Computed values

crystal, space group, case, method, remark, defect formation energy [eV]
InGa2AsSb2, P3m1, "neutral interstitial antimony, 24-atom cell, from the pure elements", PET-MAD-S 1.6 (machine-learned potential), -, 3.45
Ga-I, -, "neutral interstitial gallium, 32-atom cell, from the pure elements", SevenNet-0 (machine-learned potential), doubtful: it relaxed to a cell whose proportions differ from the given one's by over 8%, 0.62
ordered W0.5Mo0.5Te2, Pm, "neutral tungsten-on-tellurium antisite (site 6 of 8), 24-atom cell, from the pure elements", rVV10, -, 3.77
WMo3Te8, P-6m2, "neutral Te vacancy (site 2 of 4), 36-atom cell, from the pure elements", DFT (r2SCAN), doubtful: it includes the strain energy of another functional's geometry, 1.91